| Compound | Symmetry | System | Method | Result |
|---|---|---|---|---|
| orthorhombic CuSbOSe | #26 | - | r2SCAN | oxygen 2p occupation number per atom 5.0; oxygen 2p band centre (filled states only, valence band top at zero) -5.70 eV; selenium 4p occupation number per atom 4.7; selenium 4p band centre (filled states only, valence band top at zero) -3.68 eV |
| monoclinic Bi2FeGaO6 | #14 | - | r2SCAN+U | T_ord (mean field) 34 K; Curie–Weiss temperature -93 K; magnon bandwidth W 6.7 meV; spin-wave velocity along the fastest direction 4.0 km/s |
| tetragonal Y4CoAg3 | #123 | - | r2SCAN | mean Y Bader volume 16.9 Å3; mean Co Bader volume 25.6 Å3; mean Ag Bader volume 29.7 Å3 |
| rhombohedral Cs2KSc3F12 | #166 | - | r2SCAN | K quadrupolar coupling magnitude 4.08 MHz; K NQR frequency ν_NQR (highest line) 2.04 MHz; main component Vzz of the EFG tensor at Sc -5.22 ×10²¹ V/m²; EFG asymmetry (Sc) 0.15; Sc quadrupolar coupling magnitude 27.8 MHz; Sc NQR frequency ν_NQR (highest line) 5.94 MHz |
| tetragonal Ti2Ru5GaB2 | #127 | ruthenium-99 Mössbauer spectra | r2SCAN | mean isomer shift δ with respect to metallic ruthenium -0.21 mm/s |
| monoclinic KNO | #12 | - | r2SCAN with spin–orbit coupling | SOC-induced valence-band spin splitting 0.00 meV; valence-band spin-splitting coefficient α 0.00 eV Å; spin splitting ΔCB 0.00 meV; coefficient α of the linear-in-k spin splitting in the conduction band 0.00 eV Å |
| Hf3TaZn2 | P4/mmm | - | r2SCAN | single-crystal elastic constant C11 155 GPa; single-crystal elastic constant C12 126 GPa; single-crystal elastic constant C13 117 GPa; single-crystal elastic constant C33 146 GPa; single-crystal elastic constant C44 96.2 GPa; single-crystal elastic constant C66 65.1 GPa |
| monoclinic Y6AsP3Se2 | #12 | - | r2SCAN | computed energy band gap 0.00 eV |
| tetragonal La2Ir4GaP3 | #115 | iridium-193 Mössbauer spectra | r2SCAN | mean isomer shift δ with respect to metallic iridium -0.20 mm/s |
| monoclinic Y6SnSe2S3 | #12 | - | r2SCAN | g(EF) 0.31 per eV per atom |
| monoclinic GeSi2As3 | #12 | - | r2SCAN+rVV10 | single-crystal elastic constant C11 38.0 GPa; single-crystal elastic constant C12 25.3 GPa; single-crystal elastic constant C13 19.4 GPa; single-crystal elastic constant C22 146 GPa; single-crystal elastic constant C23 13.4 GPa; single-crystal elastic constant C33 93.8 GPa |
| Mg2Pd3Zn | Cmmm | - | r2SCAN | ε2 at 3 eV excluding the intraband (Drude) term 7.3; ε2 at 5 eV excluding the intraband (Drude) term 5.2 |
| orthorhombic Mg2Rh3In3 | #71 | - | r2SCAN | mean Mg Bader volume 6.2 Å3; mean Rh Bader volume 23.1 Å3; mean In Bader volume 18.2 Å3 |
| Na3Gd2(BO3)3 | Amm2 | - | r2SCAN shifted to the HSE06 gap | optical absorption edge at 1 μm⁻¹ (direct transitions only) 5.82 eV; computed absorption onset energy minus bandgap 0.28 eV; optical absorption edge at 10 μm⁻¹ (direct transitions only) 6.66 eV; direct-transition absorption coefficient α(589 nm) 0.00 per μm; ideal solar conversion efficiency of a 0.5 micron thick PV cell without phonon-assisted absorption 0.0 % |
| rhombohedral Hf4PdC3 | #166 | - | r2SCAN | λ_dip (reflectance) 390 nm; dip reflectivity R_dip 36 % |
| C14 Laves phase ThMn2 | P63/mmc | - | r2SCAN | intraband plasma frequency 2.63 eV; rms Fermi velocity ⟨v_F²⟩^(1/2) 2.47 ×10⁵ m/s; ρ0 × λ 18.8 ×10⁻¹⁶ Ω m²; lowest plasma frequency ωp 2.57 eV; maximum Drude plasma frequency 2.77 eV; product of resistivity and electron mean free path along the most favourable axis 17.2 ×10⁻¹⁶ Ω m² |
| orthorhombic Sc5Pt2Te2 | #64 | - | r2SCAN | density of states at the Fermi level with spin-orbit coupling 0.71 per eV per atom |
| W2MoTe4Se2 | P3m1 | - | r2SCAN+rVV10 | main component Vzz of the EFG tensor at Mo -5.27 ×10²¹ V/m²; EFG asymmetry (Mo) 0.00; Mo quadrupolar coupling magnitude 2.80 MHz; Mo NQR frequency ν_NQR (highest line) 0.841 MHz |
| orthorhombic Sc2Zn3 | #63 | - | r2SCAN | Zn–Zn nearest-neighbor distance 2.46 Å; nearest-neighbour Sc–Zn distance 2.87 Å |
| monoclinic Rb3Ba2UO6 | #12 | - | r2SCAN+U | magnitude of ms(U) with SOC 0.85 μB; total spin moment M_spin with spin–orbit coupling (SOC) 0.94 μB per formula unit |
| rhombohedral CoIr3 | #166 | - | r2SCAN | mean Co Bader volume 10.2 Å3; mean Ir Bader volume 14.6 Å3 |
| tetragonal Hf2CoZn | #123 | - | r2SCAN | magnetic moment per atom 0.00 Bohr magnetons per atom |
| orthorhombic TiBiSb | #69 | - | r2SCAN | average QTAIM charge of Ti 1.08 e; average QTAIM charge of Bi -0.42 e; average QTAIM charge of Sb -0.66 e |
| triclinic C14H13AgN2O10 | #2 | - | r2SCAN+rVV10 | computed energy band gap 2.28 eV |